| Crystal | System | Functional | Remark | Result |
|---|---|---|---|---|
| ferroelectric orthorhombic hafnium oxide | C at an interstitial site (C_i), growth conditions chosen to minimise the dopant's formation energy, C chemical potential 0 eV referenced to the element | r²SCAN with HSE06 band edges | a lower state may be missing; not checked against measurements | formation energy with the Fermi level at midgap 5.90 eV |
| an O vacancy in amorphous InGaZnO4 (cooled at 3 K/ps) | mean over sites | HSE06 + transition-state theory with r²SCAN prefactors | a learned potential made the glass; not checked against measurements | log₁₀ Γv (Γv in s⁻¹), minimum-barrier vacancy hop, charge +2, T = 100 °C 3.7; log₁₀ Γv (Γv in s⁻¹), minimum-barrier vacancy hop, charge +2, T = 250 °C 6.4; log₁₀ Γv (Γv in s⁻¹), minimum-barrier vacancy hop, charge +2, T = 400 °C 7.8 |
| abstraction reaction YCl3 + SiH3 → YCl2 + SiH3Cl in the gas phase | - | ωB97M-V//ωB97X-D3(BJ) | this method missed its lab check on transition metals' reaction enthalpies | enthalpy change from reactants to products at 298 K 55.0 kJ mol⁻¹; Gibbs free energy of reaction at 100 °C and 1 bar 53.6 kJ mol⁻¹; Gibbs free energy of reaction at 200 °C and 1 bar 52.8 kJ mol⁻¹; Gibbs free energy of reaction at 300 °C and 1 bar 52.0 kJ mol⁻¹; Gibbs free energy of reaction at 400 °C and 1 bar 51.2 kJ mol⁻¹ |
| a 2-atom Sb cluster on Si(111), with one H on each top Si atom | lowest heaped or upright form | r²SCAN+rVV10 | - | minimum Sb–Sb distance within the cluster 2.48 Å; minimum distance to surface H atoms 3.17 Å; qB(cluster) 0.02 e; cluster-projected net spin moment, Hirshfeld scheme 0.0 μB; adhesion energy relative to the free cluster frozen in its supported geometry (positive = bound) 0.18 eV |